{"compound": "Pb₂HfSe₄", "space_group": "I4/mmm", "method": "r2SCAN+SOC", "formation energy [eV atom⁻¹]": -0.73}